We ran PET-OMat-S (machine-learned potential) on In2PN (P-4m2) and found that its InP–InN mixing energy (F$\bar{4}$3m endmembers as reference) is 132.3 meV per atom.